Computed values

[PBE] NiSi2 on Si, type B, 1/3 In in plane 2, doped to 2.5 × 10²⁰ cm⁻³: electron Schottky barrier = 0.315 eV, W_sep = 2.31 J/m², energy depth of EF within the slab's own electronic bands = 0.00 eV, log10 of the p-type specific contact resistivity = -8.80 Ω cm²